the gas-phase ligand exchange SiHCl3 + SiH2I2 → SiCl3I + SiH3I; ωB97M-V//ωB97X-D3(BJ) (remark: not checked against measurements); activation enthalpy at 298 K relative to the separated reactants on the singlet surface: 199.9 kJ/mol
O₂_i molecule in a-In-Ga-Zn-O at an In:Ga:Zn atomic ratio of 4:2:3, at a site beside a void where it rests at charge 0 as a triplet O2 molecule, with O bonded to no metal, and O bonded to no metal; DD-PBE0 (remark: a learned potential made the glass; not checked against measurements, and a related check on crystals missed; one site in one model); trap depth Ec − Et (0/-2): 1.13 eV; trap depth Ec − Et (0/-1): 1.41 eV; trap depth Ec − Et (-1/-2): 0.84 eV
PtAl (P2₁3), 0.2 at.% excess Pt; RPBE + transition-state theory with r2SCAN vibrations (remark: the same calculation in r2SCAN missed its lab check on diffusion in compounds; a lower path may exist); Ea of the net-transport (non-tracer) diffusivity of Al at 300 °C: 1.73 eV; log₁₀ of the Al diffusivity for net mass transport (not the tracer diffusivity) in cm²/s at 100 °C: -25.9; log₁₀ of the Al diffusivity for net mass transport (not the tracer diffusivity) in cm²/s at 300 °C: -17.8; log₁₀ of the Al diffusivity for net mass transport (not the tracer diffusivity) in cm²/s at 400 °C: -15.6
adsorbate-free W (110) facet, C atom (in C4H9S; bonded to 3 H and C) of reacted BuSH (split into C4H9S (on W) and H (on W)), coverage 0.88 per nm²; RPBE ΔSCF on r2SCAN+rVV10 geometries (remark: not checked against measurements; other products may be lower); core-level C 1s binding-energy shift (relative to C bonded to 3 H and C in gaseous BuSH, after adding the adsorbate-free surface's work function): -1.09 eV
amorphous HfO₂ with 6.7×10¹⁴ OH/cm², (cyclopentadienyl)tris(dimethylamido)hafnium adsorbed on a full inhibitor layer of trimethoxy(propyl)silane (bound by Si(nPr)(OMe)3 + H* → SiC5H13O2* + CH4O; 2.5 per nm²), 1.19 nm² cell, gas at 10 Pa; transition-state theory on optB88-vdW//r2SCAN+rVV10 (remark: not checked against measurements; one patch of a glass that a learned potential made; with estimated vibrations); lg θeq for molecular adsorption at 250 °C, with no reactions considered: -7.2
silicon, substitutional Cu atom, net spin 1 μB at charge 0 and 0 μB at charge -1; DD-r2SCAN (remark: the spin is unsure); trap level Et − Ev (0/-1): 0.45 eV; trap depth Ec − Et (0/-1): 0.70 eV [experiment: Si (Fd-3m): defect level above the valence band = 0.24 eV (for Cu, acceptor, lowest of three levels), defect level above the valence band = 0.4 eV (for Cu, acceptor)]
gas-phase reaction Hf(MeCp)2(CH3)2 + cyclo[CH2SiH2CH2SiH2] → Hf(CH2SiH2CH2SiH2CH3)(MeCp)2(CH3), second reactant: a molecular model of a carbosilane ring of two Si; surface modeled: a low-k organosilicate; PW6B95-D3(BJ)//ωB97X-D3(BJ) (remark: not checked against measurements); enthalpy of reaction at 298 K: -107.2 kJ/mol
the reaction 5/2 [Al(N(CH3)2)3]2(g) + TiI4(g) → TiAl(s) + 4 Al(N(CH3)2)2I(g) + 7/2 HN(CH3)2(g) + 7/2 CH3NCH2(g); rev-vdW-DF2 (remark: this method missed its lab check, putting depositions too far uphill); reaction energy from total electronic energies: 10.23 eV; thermodynamic driving force as ΔG of reaction at 200 °C, each gas at 1 bar: 3.21 eV; thermodynamic driving force as ΔG of reaction at 300 °C, each gas at 1 bar: 1.85 eV; thermodynamic driving force as ΔG of reaction at 400 °C, each gas at 1 bar: 0.50 eV
a-InGaZnO₄ (low density, 5.53 g/cc), Ga atom (bonded to 4 O at 1.81 to 1.91 Å), defect-free, quenched sample 6; LAK on r2SCAN geometries (remark: such values missed their lab check; a learned potential made the glass); nuclear quadrupole coupling constant C_Q of ⁷¹Ga: 14.6 MHz
Zr₄Al₃ (P6/mmm), Zr vacancy; RPBE (remark: the same calculation in r2SCAN missed its lab check on diffusion in compounds); c-axis migration barrier: 0.26 eV; activation energy for diffusion along c (formation + migration), stoichiometric crystal at 300 °C: 2.29 eV
near-interface V_O at the 4H-SiC(0001)/Al₂O₃ interface, 5.9 Å into the amorphous Al2O3 from interface 1, the Si face, (0001), of 4H-SiC against Al2O3, at a site bonded to 3 Al, Fermi level at the VBM of 4H-SiC, against O2 molecules; DFT-r2SCAN (remark: one site in one model; includes a wider rearrangement of the stack; not converged with the cell's size; not checked against measurements); formation energy, charge state +1: 4.58 eV; formation energy, charge state 0: 5.73 eV
ordered Hf₀.₅Zr₀.₅O₂ (Pc), O-O pair (Oᵢ–Oᵢ), polar orthorhombic phase, Hf and Zr in alternate (001) planes, charge +1, spin 1/2, about C1 symmetry, nucleus: O with 1 O at 1.32 Å, 2 Hf at 2.15 to 2.20 Å and 1 Zr at 2.82 Å, part of the defect, 1.32 Å from the atom with the most spin; DFT-HSE06 (remark: this charge is never the stable one); smallest-magnitude principal value of the ¹⁷O hyperfine tensor: 27.1 MHz; principal component of A(¹⁷O) with the second-largest magnitude: 31.5 MHz; principal component of A(¹⁷O) with the largest absolute value: -151 MHz; core contribution to the ¹⁷O Fermi contact term: 48.5 MHz
reaction SiH3OCH(CH2N(CH3)2)(CH3)* → SiH2OCH(CH2N(CH3)2)(CH3)* + H* on Ni/Si-terminated NiSi(010) (axes b < a < c); r2SCAN+rVV10//rev-vdW-DF2 (remark: not checked against measurements); ΔE of reaction with adsorbates at infinite separation: -0.97 eV
the gas-phase reaction GeMe3(nPr) → GeMe3 + nPr; PBE0-D3(BJ); Ge-C internuclear distance to the outgoing ligand in the undissociated reactant: 1.959 Å; Σ(Wiberg-Mayer bond orders) to the leaving ligand: 0.89; relaxed force constant (1/compliance constant) of the scissile bond: 250 N/m; net charge on the dissociating ligand in the undissociated reactant from Bader analysis: -0.39 e; electronic dissociation energy to unrelaxed fragments: 361 kJ/mol
aqueous oxidation of the Si-Si bond of SiH(GeH3)(SiH3)-SiH3 (a cluster model of SiGe) by HO2⁻, 3 further explicit waters, etchant at 1 mol/L, multistep oxidation; ωB97M-V/SMD//B3LYP-D4 (remark: this method missed its lab check); gas-phase electronic contribution to the activation free energy at 25 °C: -96.4 kJ/mol; solvation contribution to the Gibbs free energy of activation (implicit solvent, 25 °C): 87.5 kJ/mol; zero-point component ΔE_ZPE of the Gibbs activation energy at 25 °C: 4.8 kJ/mol; thermal enthalpy term in the activation free energy at 25 °C: 1.1 kJ/mol; entropic component of the activation free energy (−TΔS, 25 °C): 51.0 kJ/mol
zinc-blende Si₀.₅Ge₀.₅, H-O pair (Hᵢ–Oᵢ), an ordered alloy, charge 0, spin 1/2, about Cs symmetry, nucleus: H with 1 Si at 1.52 Å, part of the defect, 4.59 Å from the atom with the most spin; DD-PBE0 on HSE06 geometries (remark: this charge is never the stable one); ¹H isotropic hyperfine coupling constant: 0.09 MHz; electron–nuclear dipolar coupling A_dip of ¹H (A∥ = A_iso + 2A_dip): 0.51 MHz; N↑ − N↓ in the atom's Voronoi cell: 0.005 electrons